Calculated properties

PBEsol + Landauer transport predicts that Ag at the Σ3 STGB (boundary plane (111), tilt axis [11̄0]) in bcc Mo (substitutional (Mo replaced), solute loading 1.45 atoms per nm²) (remark: the same calculation in r2SCAN missed its lab check on pure metals' clean boundaries; may not be converged) has a specific resistance added to the clean boundary's of 0 fΩ m², a specific resistance of 0.773 fΩ m², a mean electron reflection probability of 49.2 % and a Landauer conductance per area of 0.6365 ×10¹⁵ S/m².